Calculated properties

Pt by PBEsol → lattice constant a 3.913 Å, density 21.64 g/cm³, mean distance to the nearest neighbour 2.767 Å [experimental value: a = 3.923 Å (cubic, 300 K), density = 21.5 g/cm³ (native platinum)]
ordered NiP0.5As0.5 (Amm2), Amm2 ordering, 39% unlike pairs by r2SCAN → density of states within about 0.4 eV of the Fermi level 0.471 states/eV per atom
full-Heusler CrRu2Al (Fm-3m) by PBEsol (remark: not the ground state) → magnetic moment 0.26 μB/atom
MgSiNSb (P3m1), uniaxial strain ∥ [0001]: -2% by RPBE → volume 20.4 Å³/atom
GeSb2S4 (R3m) by rev-vdW-DF2 → volume 23.2 Å³/atom
HfV2Nb2N5 (R3m) by PET-MAD-S 1.6 (machine-learned potential) → elastic constant C44 148.6 GPa, Poisson's ratio (Hill average) 0.323, longitudinal speed of sound in a polycrystal 6.674 km/s, transverse speed of sound in a polycrystal 3.410 km/s, elastic Debye temperature 524.9 K
Ru5Rh (C2/m), +2.4% biaxial strain parallel to (001) by PBEsol → computed band gap 0.00 eV
CdZn5S6 (R3m), -1% uniaxial strain along [0001] by LAK → computed band gap 2.72 eV